ZrTiCu2Sn4 (space group P4mm, No. 99) | r²SCAN | states at the Fermi level per eV per atom of its element (Zr 4d): 1.10 | states at the Fermi level per eV per atom of its element (Ti 3d): 1.66 | states at the Fermi level per eV per atom of its element (Cu 3d): 0.12 | states at the Fermi level per eV per atom of its element (Sn 5s): 0.036 | states at the Fermi level per eV per atom of its element (Sn 5p): 0.27
Ba2CrAmO6 (space group Fm-3m, No. 225) | r2SCAN+U | other spins edge below the valence band top: 0.16 eV | other spins edge above the conduction band bottom: 1.55 eV
Ca3EuZr4O12 (space group Pm, No. 6) | r²SCAN | nearest neighbours (Zr–O): 2.09 Å | nearest neighbours (Ca–O): 2.33 Å | nearest neighbours (Eu–O): 2.44 Å
CsMnPuCl6 (space group P312, No. 149) | r2SCAN+U+rVV10 | sizes of spin moments (with spin-orbit coupling, Mn): 4.49 μB | sizes of spin moments (with spin-orbit coupling, Pu): 4.54 μB | net spin moment (with spin-orbit coupling): 0.14 μB per formula unit
HgIn2Te2Se2 (space group P1, No. 1) | r2SCAN+rVV10 | mean Bader charge (Hg): 0.26 e | mean Bader charge (In): 0.96 e | mean Bader charge (Te): -0.41 e | mean Bader charge (Se): -0.69 e
H2BOF3 (space group P21/c, No. 14) | r2SCAN+rVV10 | formation energy: -2.27 eV per atom
2H-YCuO2 (space group P63/mmc) | r²SCAN | mean electron effective mass: 0.83 electron masses
RbTlSnI4 (space group I4mm, No. 107) | r2SCAN+rVV10 shifted to the HSE06 gap | refractive index at 589 nm (across c): 2.68 | refractive index at 589 nm (along c): 2.56
Ba2Ge3 (space group Imm2, No. 44) | r²SCAN | formation energy: -0.56 eV per atom
SrPd6Bi4 (space group P-6m2) | r²SCAN | states at the Fermi level: 0.44 per eV per atom
ScMg2Sb (space group P4/mmm, No. 123) | r²SCAN | field gradient Vzz (Sc): -1.89 ×10²¹ V/m² | field gradient's asymmetry (Sc): 0.13 | quadrupole coupling size (Sc): 10.0 MHz | highest NQR line (Sc): 2.15 MHz | field gradient Vzz (Mg): -1.68 ×10²¹ V/m² | field gradient's asymmetry (Mg): 0.42
Sc3WFe8 (space group R3m, No. 160) | r²SCAN | volume: 14.0 Å³ per atom